DFT results

Compound  Case  Theory  Remark  Log10 of the rate of crossing the barrier in s⁻¹ (from the gas at 1 Torr, per free site, 25 °C)  Log10 of the rate of crossing the barrier in s⁻¹ (from the gas at 1 Torr, per free site, 250 °C)  Log10 of the rate of crossing the barrier in s⁻¹ (from the gas at 1 Torr, per free site, 600 °C)  Log10 of the rate constant of crossing the barrier in s⁻¹ (from the adsorbed state, 25 °C)  Log10 of the rate constant of crossing the barrier in s⁻¹ (from the adsorbed state, 250 °C)  Log10 of the rate constant of crossing the barrier in s⁻¹ (from the adsorbed state, 600 °C)
amorphous SiO2 with 4.1 OH per nm²  etch step (*O)3SiF + MeOH(g) → (*O)2SiF(OCH3) + *OH (MeOH breaking the Si-O back bond), at the Si that starts bonded to F at 1.58, O at 1.60, O at 1.61 and O at 1.63 Å, whose 1.63 Å bond breaks, 1.45 nm² cell  transition-state theory on HSE06-D3(BJ)//r2SCAN+rVV10  r2SCAN+rVV10 missed its lab check on barriers; one patch of a glass that a learned potential made; one site of one small amorphous model; the reference surface relaxed to a lower form; the surface is metastable, as it has a lower form  -12.9  -6.9  -3.5  -10.9  -0.9  4.4